Simulation summary

Q: What does GGA-PBEsol give for Rb2MgI4 (space group I4/mmm)?
A: The formation enthalpy is -1.48 eV/atom.

Q: What does r²SCAN give for SnGe2Si4C3 (space group Cm)?
A: The formation enthalpy is 0.29 eV/atom.